{"formula": "tetragonal PbTiO₃(001) thin film (space group P4mm) with silver (001) top and bottom electrodes shorted together", "case": "17 cation planes thick, ending in TiO2, fcc Ag strained to fit the film, abrupt single-domain model", "xc": "TASK on r2SCAN+rVV10 geometries", "remark": "the same calculation in HSE06 missed its lab check; the electrode is strained by up to 5.0%; carriers spilled into the film in r2SCAN+rVV10, so barriers and fields reflect a pinned band edge, not the interface", "Φ_n (P pointing away from the interface) [eV]": 0.81, "electron barrier height for polarization directed toward the interface [eV]": -0.52, "hole Schottky barrier height with polarization pointing away from the interface [eV]": 1.64, "p-type SBH (polarization into the interface) [eV]": 2.97}
{"formula": "a shorted capacitor of polar (Pca21) Hf0.5Zr0.5O2 (001) between Mo(110) electrodes", "case": "8 cation planes thick, ordered alloy, bcc Mo strained to fit the film, abrupt single-domain model, polarization counted from cubic fluorite, with Y in place of all the outermost cations and 1/2 O removed for each outermost cation at its top interface, polarized toward the top interface", "xc": "TASK on r2SCAN+rVV10 geometries", "remark": "the same calculation in HSE06 missed its lab check", "Φ_n (P pointing away from the interface) [eV]": 1.78, "electron barrier height for polarization directed toward the interface [eV]": 1.05, "hole Schottky barrier height with polarization pointing away from the interface [eV]": 3.53, "p-type SBH (polarization into the interface) [eV]": 4.26}
{"formula": "short-circuited MoSi₂(001)/Hf₀.₅Zr₀.₅O₂(001)/MoSi₂(001) capacitor with a ferroelectric Pca2_1 film and Si-terminated electrodes", "case": "8 cation planes thick, ordered alloy, tetragonal MoSi2 strained to fit the film, abrupt single-domain model, polarization counted from cubic fluorite", "xc": "r2SCAN+rVV10", "remark": "the same calculation in HSE06 missed its lab check", "Φ_n (P pointing away from the interface) [eV]": 1.54, "electron barrier height for polarization directed toward the interface [eV]": 2.22, "hole Schottky barrier height with polarization pointing away from the interface [eV]": 3.09, "p-type SBH (polarization into the interface) [eV]": 2.41}
{"formula": "short-circuited Hf(0001)/HfO₂(001)/Hf(0001) capacitor with a polar Pca2_1 film", "case": "single-domain film of 8 cation planes, atomically sharp contacts to hcp hafnium strained to match it, polarization with respect to the cubic fluorite phase", "xc": "TASK on r2SCAN+rVV10 geometries", "remark": "the same calculation in HSE06 missed its lab check; the electrode is strained by up to 5.6%", "Φ_n (P pointing away from the interface) [eV]": 1.62, "electron barrier height for polarization directed toward the interface [eV]": 2.07, "hole Schottky barrier height with polarization pointing away from the interface [eV]": 4.24, "p-type SBH (polarization into the interface) [eV]": 3.79}
{"formula": "a shorted capacitor of polar (Pca21) ZrO2 (001) between NiO2-ended LaNiO3(001) electrodes", "case": "8 cation planes thick, cubic perovskite LaNiO3 strained to fit the film, abrupt single-domain model, polarization counted from cubic fluorite", "xc": "RPBE on r2SCAN+rVV10 geometries", "remark": "the same calculation in HSE06 missed its lab check; the electrode is strained by up to 5.7%; an electrode reconstructed; carriers spilled into the film in r2SCAN+rVV10, so barriers and fields reflect a pinned band edge, not the interface", "Φ_n (P pointing away from the interface) [eV]": 3.93, "electron barrier height for polarization directed toward the interface [eV]": 3.66, "hole Schottky barrier height with polarization pointing away from the interface [eV]": 0.03, "p-type SBH (polarization into the interface) [eV]": 0.30}
{"formula": "short-circuited MoN(0001)/HfO₂(001)/MoN(0001) capacitor with a polar Pca2_1 film and Mo-terminated electrodes", "case": "8-cation-layer monodomain film, abrupt interfaces, NiAs-type MoN electrodes strained to match, cubic fluorite as the polarization reference", "xc": "PBEsol with a finer k-mesh on r2SCAN+rVV10 geometries", "remark": "the same calculation in HSE06 missed its lab check; the electrode is strained by up to 5.7%", "Φ_n (P pointing away from the interface) [eV]": 1.47, "electron barrier height for polarization directed toward the interface [eV]": 1.89, "hole Schottky barrier height with polarization pointing away from the interface [eV]": 2.94, "p-type SBH (polarization into the interface) [eV]": 2.52}
{"formula": "short-circuited Ru(0001)/Hf₀.₅Zr₀.₅O₂(111)/Ru(0001) capacitor with a polar Pca2_1 film", "case": "6 cation planes thick, ordered alloy, hcp Ru strained to fit the film, abrupt single-domain model, polarization counted from cubic fluorite, with Nb in place of all the outermost cations and 1/2 O added for each outermost cation at its top interface, polarized toward the top interface", "xc": "LDA on r2SCAN+rVV10 geometries", "remark": "the same calculation in HSE06 missed its lab check; the film became distorted at an interface", "Φ_n (P pointing away from the interface) [eV]": 1.60, "electron barrier height for polarization directed toward the interface [eV]": 1.48, "hole Schottky barrier height with polarization pointing away from the interface [eV]": 2.44, "p-type SBH (polarization into the interface) [eV]": 2.55}
{"formula": "a shorted capacitor of tetragonal (P4mm) PbTiO3 (001) between Pt(001) electrodes", "case": "17 cation planes thick, ending in TiO2, fcc Pt strained to fit the film, abrupt single-domain model, with Zr in place of all the outermost cations at its top interface, polarized away from the top interface", "xc": "TASK on r2SCAN+rVV10 geometries", "remark": "the same calculation in HSE06 missed its lab check", "Φ_n (P pointing away from the interface) [eV]": 0.69, "electron barrier height for polarization directed toward the interface [eV]": 0.71, "hole Schottky barrier height with polarization pointing away from the interface [eV]": 1.87, "p-type SBH (polarization into the interface) [eV]": 1.85}
{"formula": "a shorted capacitor of wurtzite Al0.67Sc0.33N (0001) between N-ended WN(0001) electrodes", "case": "8 cation planes thick, ordered alloy with zigzag chains of the rarer cation, NiAs-type WN strained to fit the film, abrupt single-domain model", "xc": "PBEsol with a finer k-mesh on r2SCAN+rVV10 geometries", "remark": "the same calculation in HSE06 missed its lab check; an electrode reconstructed; a band edge is near the Fermi level in r2SCAN+rVV10, so carriers may spill into the film", "Φ_n (P pointing away from the interface) [eV]": 2.26, "electron barrier height for polarization directed toward the interface [eV]": 2.62, "hole Schottky barrier height with polarization pointing away from the interface [eV]": 0.59, "p-type SBH (polarization into the interface) [eV]": 0.24}
{"formula": "a shorted capacitor of wurtzite AlN (0001) between O-ended RuO2(101) electrodes", "case": "8 cation planes thick, rutile RuO2 strained to fit the film, single domain", "xc": "spin-polarized r2SCAN+rVV10 on geometries relaxed without spin", "remark": "the same calculation in HSE06 missed its lab check; an electrode reconstructed; an interface reacted", "Φ_n (P pointing away from the interface) [eV]": 4.09, "electron barrier height for polarization directed toward the interface [eV]": 2.74, "hole Schottky barrier height with polarization pointing away from the interface [eV]": 0.80, "p-type SBH (polarization into the interface) [eV]": 2.15}
{"formula": "wurtzite Al₀.₆₇Sc₀.₃₃N(0001) thin-film capacitor with its top and bottom Al(111) electrodes shorted together", "case": "sharp-interface monodomain model, 10 cation planes, ordered supercell with zigzag minority-cation chains, Al (fcc, Fm-3m) strained to the film's in-plane cell", "xc": "LDA on r2SCAN+rVV10 geometries", "remark": "the same calculation in HSE06 missed its lab check; an electrode reconstructed", "Φ_n (P pointing away from the interface) [eV]": 0.67, "electron barrier height for polarization directed toward the interface [eV]": 0.79, "hole Schottky barrier height with polarization pointing away from the interface [eV]": 2.14, "p-type SBH (polarization into the interface) [eV]": 2.02}
{"formula": "wurtzite-type Al₀.₆₇Sc₀.₃₃N(0001) capacitor with Ti-terminated TiN(111) electrodes at zero bias", "case": "8 cation planes thick, ordered alloy with zigzag chains of the rarer cation, rock-salt TiN strained to fit the film, single domain, with 1/3 N added for each outermost cation at its top interface, polarized away from the top interface", "xc": "PBEsol on r2SCAN+rVV10 geometries", "remark": "the same calculation in HSE06 missed its lab check; the electrode is strained by up to 5.6%; an interface reacted; carriers spilled into the film in r2SCAN+rVV10, so barriers and fields reflect a pinned band edge, not the interface", "Φ_n (P pointing away from the interface) [eV]": -0.42, "electron barrier height for polarization directed toward the interface [eV]": 1.57, "hole Schottky barrier height with polarization pointing away from the interface [eV]": 3.39, "p-type SBH (polarization into the interface) [eV]": 1.40}
{"formula": "short-circuited W(110)/HfO₂(001)/W(110) capacitor with a polar Pca2_1 film", "case": "t = 6 cation planes, W (bcc) strained to film, abrupt, single-domain, P relative to Fm-3m fluorite", "xc": "PBEsol on r2SCAN+rVV10 geometries", "remark": "the same calculation in HSE06 missed its lab check; the film is so thin that its interfaces distort its middle", "Φ_n (P pointing away from the interface) [eV]": 1.63, "electron barrier height for polarization directed toward the interface [eV]": 1.86, "hole Schottky barrier height with polarization pointing away from the interface [eV]": 2.81, "p-type SBH (polarization into the interface) [eV]": 2.57}
{"formula": "a shorted capacitor of wurtzite Ga0.67Sc0.33N (0001) between Al(111) electrodes", "case": "8 cation planes thick, ordered alloy with zigzag chains of the rarer cation, fcc Al strained to fit the film, single domain", "xc": "r2SCAN+rVV10", "remark": "the same calculation in HSE06 missed its lab check; an electrode reconstructed; an interface reacted", "Φ_n (P pointing away from the interface) [eV]": 1.18, "electron barrier height for polarization directed toward the interface [eV]": 1.45, "hole Schottky barrier height with polarization pointing away from the interface [eV]": 2.30, "p-type SBH (polarization into the interface) [eV]": 2.02}
{"formula": "SrMoO₃/t-PbTiO₃ (P4mm)/SrMoO₃ (001) junction with MoO₂-terminated electrodes at zero bias (short circuit)", "case": "single-domain PbO-terminated slab, 17 cation layers thick, cubic perovskite SrMoO₃ constrained to the slab's in-plane lattice, abrupt contacts", "xc": "spin-polarized r2SCAN+rVV10 on geometries relaxed without spin", "remark": "the same calculation in HSE06 missed its lab check; sensitive to the k-mesh; carriers spilled into the film in r2SCAN+rVV10, so barriers and fields reflect a pinned band edge, not the interface", "Φ_n (P pointing away from the interface) [eV]": 0.35, "electron barrier height for polarization directed toward the interface [eV]": -0.60, "hole Schottky barrier height with polarization pointing away from the interface [eV]": 1.64, "p-type SBH (polarization into the interface) [eV]": 2.59}
{"formula": "wurtzite-type Al₀.₆₇Sc₀.₃₃N(0001) capacitor with Hf-terminated HfN(111) electrodes at zero bias", "case": "single-domain film of 8 cation layers, zigzag-chain ordering of the minority cation, abrupt interfaces, rocksalt HfN coherently strained to the film", "xc": "PBEsol on r2SCAN+rVV10 geometries", "remark": "the same calculation in HSE06 missed its lab check; a band edge is near the Fermi level in r2SCAN+rVV10, so carriers may spill into the film", "Φ_n (P pointing away from the interface) [eV]": 0.51, "electron barrier height for polarization directed toward the interface [eV]": 0.11, "hole Schottky barrier height with polarization pointing away from the interface [eV]": 2.18, "p-type SBH (polarization into the interface) [eV]": 2.59}
{"formula": "short-circuited Hf(0001)/wurtzite GaN(0001)/Hf(0001) capacitor", "case": "8 cation planes thick, hcp Hf strained to fit the film, single domain", "xc": "PBEsol on r2SCAN+rVV10 geometries", "remark": "the same calculation in HSE06 missed its lab check; an interface reacted; a band edge may be pinned at the Fermi level; in GaN, electron barriers came out too high and hole barriers too low", "Φ_n (P pointing away from the interface) [eV]": 0.27, "electron barrier height for polarization directed toward the interface [eV]": 1.41, "hole Schottky barrier height with polarization pointing away from the interface [eV]": 1.62, "p-type SBH (polarization into the interface) [eV]": 0.47}
{"formula": "a shorted capacitor of polar (Pca21) HfO2 (001) between Si-ended NiSi2(001) electrodes", "case": "8 cation planes thick, fluorite-type NiSi2 strained to fit the film, abrupt single-domain model, polarization counted from cubic fluorite", "xc": "PBEsol on r2SCAN+rVV10 geometries", "remark": "the same calculation in HSE06 missed its lab check; the electrode is strained by up to 6.7%; an electrode reconstructed", "Φ_n (P pointing away from the interface) [eV]": 1.52, "electron barrier height for polarization directed toward the interface [eV]": 1.35, "hole Schottky barrier height with polarization pointing away from the interface [eV]": 2.83, "p-type SBH (polarization into the interface) [eV]": 3.01}
{"formula": "wurtzite-type AlN(0001) capacitor with N-terminated VN(111) electrodes at zero bias", "case": "8 cation layers thick, rock-salt VN strained to match the film, abrupt interfaces, single domain", "xc": "HSE06 band edges on the r2SCAN+rVV10 line-up", "remark": "this method missed its lab check; the electrode is strained by up to 5.6%; an electrode reconstructed", "Φ_n (P pointing away from the interface) [eV]": 3.67, "electron barrier height for polarization directed toward the interface [eV]": 4.20, "hole Schottky barrier height with polarization pointing away from the interface [eV]": 2.02, "p-type SBH (polarization into the interface) [eV]": 1.49}
{"formula": "a shorted capacitor of tetragonal (P4mm) PbTiO3 (001) between Ru-ended RuAl(001) electrodes", "case": "17 cation planes thick, ending in TiO2, CsCl-type RuAl strained to fit the film, abrupt single-domain model", "xc": "spin-polarized r2SCAN+rVV10 on geometries relaxed without spin", "remark": "the same calculation in HSE06 missed its lab check; the electrode is strained by up to 8.0%; carriers spilled into the film in r2SCAN+rVV10, so barriers and fields reflect a pinned band edge, not the interface", "Φ_n (P pointing away from the interface) [eV]": 0.65, "electron barrier height for polarization directed toward the interface [eV]": -0.29, "hole Schottky barrier height with polarization pointing away from the interface [eV]": 1.36, "p-type SBH (polarization into the interface) [eV]": 2.30}
{"formula": "a shorted capacitor of tetragonal (P4mm) BaTiO3 (001) between Ru-ended RuAl(001) electrodes", "case": "17 cation planes thick, ending in TiO2, CsCl-type RuAl strained to fit the film, abrupt single-domain model", "xc": "spin-polarized r2SCAN+rVV10 on geometries relaxed without spin", "remark": "the same calculation in HSE06 missed its lab check; the electrode is strained by up to 5.9%; carriers spilled into the film in r2SCAN+rVV10, so barriers and fields reflect a pinned band edge, not the interface", "Φ_n (P pointing away from the interface) [eV]": 0.55, "electron barrier height for polarization directed toward the interface [eV]": -0.10, "hole Schottky barrier height with polarization pointing away from the interface [eV]": 1.66, "p-type SBH (polarization into the interface) [eV]": 2.31}
{"formula": "short-circuited MoN(0001)/Hf₀.₅Zr₀.₅O₂(111)/MoN(0001) capacitor with a polar Pca2_1 film and N-terminated electrodes", "case": "ferroelectric: ordered alloy, 6 cation layers, single domain, electrodes: NiAs-type MoN strained to the ferroelectric, interfaces: abrupt, polarization reference: cubic fluorite", "xc": "HSE06 band edges on the r2SCAN+rVV10 line-up", "remark": "this method missed its lab check; the electrode is strained by up to 5.4%; an electrode reconstructed", "Φ_n (P pointing away from the interface) [eV]": 3.52, "electron barrier height for polarization directed toward the interface [eV]": 3.23, "hole Schottky barrier height with polarization pointing away from the interface [eV]": 2.21, "p-type SBH (polarization into the interface) [eV]": 2.50}
{"formula": "wurtzite AlN(0001) thin-film capacitor with its top and bottom Pt(111) electrodes shorted together", "case": "idealized single-domain stack with sharp interfaces, film of 10 cation planes, its in-plane lattice imposed on cubic close-packed Pt", "xc": "RPBE on r2SCAN+rVV10 geometries", "remark": "the same calculation in HSE06 missed its lab check; an electrode reconstructed", "Φ_n (P pointing away from the interface) [eV]": 3.03, "electron barrier height for polarization directed toward the interface [eV]": 3.06, "hole Schottky barrier height with polarization pointing away from the interface [eV]": 1.31, "p-type SBH (polarization into the interface) [eV]": 1.29}
{"formula": "short-circuited TiN(111)/Hf₀.₅Zr₀.₅O₂(001)/TiN(111) capacitor with a polar Pca2_1 film and Ti-terminated electrodes", "case": "NaCl-type TiN strained onto a cation-ordered film of 6 cation planes, sharp-interface monodomain model, polarization relative to the cubic CaF₂-type structure", "xc": "spin-polarized r2SCAN+rVV10 on geometries relaxed without spin", "remark": "the same calculation in HSE06 missed its lab check; the film is so thin that its interfaces distort its middle; the film became distorted at an interface", "Φ_n (P pointing away from the interface) [eV]": 0.76, "electron barrier height for polarization directed toward the interface [eV]": 0.45, "hole Schottky barrier height with polarization pointing away from the interface [eV]": 3.76, "p-type SBH (polarization into the interface) [eV]": 4.07}
{"formula": "short-circuited WN(0001)/HfO₂(111)/WN(0001) capacitor with a polar Pca2_1 film and W-terminated electrodes", "case": "6-cation-layer monodomain film, abrupt interfaces, NiAs-type WN electrodes strained to match, cubic fluorite as the polarization reference", "xc": "RPBE on r2SCAN+rVV10 geometries", "remark": "the same calculation in HSE06 missed its lab check; the electrode is strained by up to 5.0%", "Φ_n (P pointing away from the interface) [eV]": 1.52, "electron barrier height for polarization directed toward the interface [eV]": 2.19, "hole Schottky barrier height with polarization pointing away from the interface [eV]": 3.02, "p-type SBH (polarization into the interface) [eV]": 2.35}
{"formula": "a shorted capacitor of polar (Pca21) Hf0.5Zr0.5O2 (001) between Si-ended CoSi2(001) electrodes", "case": "10 cation planes thick, ordered alloy, fluorite-type CoSi2 strained to fit the film, abrupt single-domain model, polarization counted from cubic fluorite", "xc": "LDA on r2SCAN+rVV10 geometries", "remark": "the same calculation in HSE06 missed its lab check; the electrode is strained by up to 5.1%", "Φ_n (P pointing away from the interface) [eV]": 1.23, "electron barrier height for polarization directed toward the interface [eV]": 1.21, "hole Schottky barrier height with polarization pointing away from the interface [eV]": 2.73, "p-type SBH (polarization into the interface) [eV]": 2.75}
{"formula": "short-circuited W(110)/Hf₀.₅Zr₀.₅O₂(001)/W(110) capacitor with a polar Pca2_1 film", "case": "8 cation planes thick, ordered alloy, bcc W strained to fit the film, abrupt single-domain model, polarization counted from cubic fluorite, with Ti in place of all the outermost cations at its top interface, polarized away from the top interface", "xc": "RPBE on r2SCAN+rVV10 geometries", "remark": "the same calculation in HSE06 missed its lab check", "Φ_n (P pointing away from the interface) [eV]": 1.62, "electron barrier height for polarization directed toward the interface [eV]": 1.76, "hole Schottky barrier height with polarization pointing away from the interface [eV]": 2.57, "p-type SBH (polarization into the interface) [eV]": 2.43}
{"formula": "a shorted capacitor of tetragonal (P4mm) BaTiO3 (001) between TiC(001) electrodes", "case": "16 cation planes thick, ending in TiO2 below and BaO above, rock-salt TiC strained to fit the film, abrupt single-domain model, polarized away from the top interface", "xc": "r2SCAN+rVV10", "remark": "the same calculation in HSE06 missed its lab check; the electrode is strained by up to 8.2%; sensitive to the k-mesh; carriers spilled into the film in r2SCAN+rVV10, so barriers and fields reflect a pinned band edge, not the interface", "Φ_n (P pointing away from the interface) [eV]": -0.15, "electron barrier height for polarization directed toward the interface [eV]": -0.13, "hole Schottky barrier height with polarization pointing away from the interface [eV]": 2.38, "p-type SBH (polarization into the interface) [eV]": 2.36}
{"formula": "wurtzite-type Al₀.₇₅Y₀.₂₅N(0001) capacitor with N-terminated NbN(111) electrodes at zero bias", "case": "single-domain film of 8 cation layers, zigzag-chain ordering of the minority cation, abrupt interfaces, rocksalt NbN coherently strained to the film", "xc": "HSE06 band edges on the r2SCAN+rVV10 line-up", "remark": "this method missed its lab check; the electrode is strained by up to 7.4%; an electrode reconstructed", "Φ_n (P pointing away from the interface) [eV]": 2.27, "electron barrier height for polarization directed toward the interface [eV]": 1.99, "hole Schottky barrier height with polarization pointing away from the interface [eV]": 1.81, "p-type SBH (polarization into the interface) [eV]": 2.09}
{"formula": "short-circuited Hf(0001)/wurtzite Al₀.₆₇Sc₀.₃₃N(0001)/Hf(0001) capacitor", "case": "monodomain film with 8 cation planes, chemically ordered with the minority cation in zigzag chains, lattice mismatch taken up by straining the hcp Hf", "xc": "TASK on r2SCAN+rVV10 geometries", "remark": "the same calculation in HSE06 missed its lab check; an interface reacted; a band edge is near the Fermi level in r2SCAN+rVV10, so carriers may spill into the film", "Φ_n (P pointing away from the interface) [eV]": 0.30, "electron barrier height for polarization directed toward the interface [eV]": 1.12, "hole Schottky barrier height with polarization pointing away from the interface [eV]": 3.53, "p-type SBH (polarization into the interface) [eV]": 2.71}
{"formula": "a shorted capacitor of wurtzite ZnO (0001) between Pt(111) electrodes", "case": "8 cation planes thick, fcc Pt strained to fit the film, abrupt single-domain model", "xc": "PBEsol with a finer k-mesh on r2SCAN+rVV10 geometries", "remark": "the same calculation in HSE06 missed its lab check; carriers spilled into the film in r2SCAN+rVV10, so barriers and fields reflect a pinned band edge, not the interface", "Φ_n (P pointing away from the interface) [eV]": -0.38, "electron barrier height for polarization directed toward the interface [eV]": 0.19, "hole Schottky barrier height with polarization pointing away from the interface [eV]": 1.09, "p-type SBH (polarization into the interface) [eV]": 0.51}
{"formula": "LaNiO₃/t-BaTiO₃ (P4mm)/LaNiO₃ (001) junction with NiO₂-terminated electrodes at zero bias (short circuit)", "case": "single-domain BaO-terminated slab, 17 cation layers thick, cubic perovskite LaNiO₃ constrained to the slab's in-plane lattice, abrupt contacts", "xc": "r2SCAN+rVV10", "remark": "the same calculation in HSE06 missed its lab check; sensitive to spin; a band edge is near the Fermi level in r2SCAN+rVV10, so carriers may spill into the film", "Φ_n (P pointing away from the interface) [eV]": 2.09, "electron barrier height for polarization directed toward the interface [eV]": 1.33, "hole Schottky barrier height with polarization pointing away from the interface [eV]": 0.11, "p-type SBH (polarization into the interface) [eV]": 0.88}